| Crystal | Case | Functional | Remark | Result |
|---|---|---|---|---|
| amorphous In-Ga-Zn oxide (In:Ga:Zn = 3:2:1) | O atom (of a hydroxyl; neighbours Zn at 2.01 Å (which has 4 O), Ga at 2.03 Å (5 O), Zn at 2.12 Å (4 O); H at 0.992 Å; 0.99 Å from the defect) at interstitial H (charge +1; as a hydroxyl; nearest metals Ga at 2.4 Å, Zn at 2.4 Å, Zn at 2.6 Å, In at 2.6 Å and In at 2.7 Å) | r2SCAN with a full core hole | such values missed their lab check; a learned potential made the glass | shift in the O K-edge absorption threshold with respect to the same atom without the defect 1.84 eV; shift in the center of gravity of the O K-edge absorption relative to the same atom without the defect 1.22 eV |
| amorphous In-Ga-Zn oxide (In:Ga:Zn = 1:2:1) | O atom (of those within 4 Å) whose 1s level changes most at an O vacancy (charge +2) | r2SCAN with a full core hole | such values missed their lab check; a learned potential made the glass; some sites aren't minima in HSE06; some sites include a lasting rearrangement of the glass | shift in the O K-edge absorption threshold from that of the same atom with no defect, average of the 6 sites with bonds to 2 gallium and 1 zinc atoms -0.21 eV; shift in the O K-edge absorption threshold from that of the same atom with no defect, average of the 3 sites with bonds to 2 gallium and 2 zinc atoms -0.21 eV; O K-edge XAS onset shift versus the same atom in the defect-free cell, averaged over 3 sites with 3 Ga neighbours -0.07 eV; shift in the O K-edge absorption threshold from that of the same atom with no defect, average of the 3 sites with bonds to 2 indium and 1 gallium atoms -0.29 eV; shift in the O K-edge absorption threshold from that of the same atom with no defect, average of the 3 sites with bonds to 1 indium and 2 gallium atoms -0.19 eV; mean O K-edge threshold shift with respect to the defect-free structure at the same site, 4 sites bonded to 1 In, 2 Ga and 1 Zn -0.11 eV |
| amorphous oxide of In and Zn in the atomic ratio 5:1 | O atom (of a hydroxyl; neighbours In at 2.23 Å (which has 5 O), In at 2.23 Å (5 O), In at 2.27 Å (6 O); H at 0.988 Å; 0.99 Å from the defect) at interstitial H (charge +1; as a hydroxyl; nearest metals In at 2.6 Å, In at 2.8 Å, In at 2.9 Å, In at 2.9 Å and In at 3.1 Å) | r2SCAN with a full core hole | such values missed their lab check; a learned potential made the glass | shift in the O K-edge absorption threshold with respect to the same atom without the defect 2.33 eV; shift in the center of gravity of the O K-edge absorption relative to the same atom without the defect 1.01 eV |
| In-Ga-Zn oxide (amorphous, 1:4:1 metal atomic ratio) | O atom (of a hydroxyl; neighbours Ga at 1.97 Å (which has 5 O), In at 2.15 Å (6 O), Zn at 2.21 Å (5 O); H at 0.997 Å; 1.0 Å from the defect) at interstitial H (charge +1; as a hydroxyl; nearest metals Zn at 2.5 Å, Ga at 2.6 Å, In at 2.6 Å, Ga at 2.8 Å and Ga at 2.8 Å) | LAK with a full core hole on r2SCAN geometries | such values missed their lab check; a learned potential made the glass; includes a lasting rearrangement of the glass | shift in the O K-edge absorption threshold with respect to the same atom without the defect 1.43 eV; shift in the center of gravity of the O K-edge absorption relative to the same atom without the defect 1.01 eV |
| amorphous oxide of Ga and Zn in the atomic ratio 1:2 | O atom (neighbours Zn at 1.80 Å (which has 3 O), Ga at 1.89 Å (4 O), Zn at 1.99 Å (5 O), Zn at 2.16 Å (4 O); 3.59 Å from the defect) at an O vacancy (charge +2; the missing O was bonded to 1 Ga and 3 Zn; nearest metals Zn at 2.5 Å, Zn at 2.7 Å, Zn at 2.8 Å, Zn at 2.9 Å and Ga at 3.0 Å) | r2SCAN with half a core hole | such values missed their lab check; a learned potential made the glass; includes a lasting rearrangement of the glass | shift in the O K-edge absorption threshold with respect to the same atom without the defect 0.17 eV; shift in the center of gravity of the O K-edge absorption relative to the same atom without the defect 0.15 eV |
| amorphous oxide of Ga and Zn in the atomic ratio 5:1 | O atom (neighbours Ga at 1.84 Å (which has 4 O), Ga at 1.87 Å (4 O), Ga at 1.88 Å (5 O); 1.93 Å from the defect) at an O vacancy (charge +2; the missing O was bonded to 3 Ga; nearest metals Ga at 2.0 Å, Ga at 2.1 Å, Ga at 2.7 Å, Ga at 2.9 Å and Ga at 3.3 Å) | r2SCAN with half a core hole | such values missed their lab check; a learned potential made the glass; includes a lasting rearrangement of the glass | shift in the O K-edge absorption threshold with respect to the same atom without the defect 0.53 eV; shift in the center of gravity of the O K-edge absorption relative to the same atom without the defect 0.14 eV |
| amorphous In-Ga-Zn oxide (In:Ga:Zn = 10:1:1) | O atom (neighbours In at 2.13 Å (which has 5 O), In at 2.14 Å (5 O), In at 2.29 Å (5 O), In at 2.29 Å (5 O); 2.79 Å from the defect) at an O vacancy (charge +2; the missing O was bonded to 3 In and 1 Zn; nearest metals In at 2.0 Å, Zn at 2.2 Å, In at 2.2 Å, In at 2.9 Å and Zn at 3.1 Å) | r2SCAN with a full core hole | such values missed their lab check; a learned potential made the glass; includes a lasting rearrangement of the glass | shift in the O K-edge absorption threshold with respect to the same atom without the defect 0.36 eV; shift in the center of gravity of the O K-edge absorption relative to the same atom without the defect -0.09 eV |
| amorphous In-Ga-Zn oxide (In:Ga:Zn = 2:1:3) | O atom (of a hydroxyl; neighbours Zn at 2.01 Å (which has 4 O), Ga at 2.19 Å (5 O), In at 2.21 Å (6 O); H at 0.980 Å; 0.98 Å from the defect) at interstitial H (charge +1; as a hydroxyl; nearest metals Zn at 2.3 Å, In at 2.3 Å, Zn at 2.4 Å, Ga at 2.7 Å and Zn at 3.0 Å) | LAK with a full core hole on r2SCAN geometries | such values missed their lab check; a learned potential made the glass | shift in the O K-edge absorption threshold with respect to the same atom without the defect 1.66 eV; shift in the center of gravity of the O K-edge absorption relative to the same atom without the defect 1.01 eV |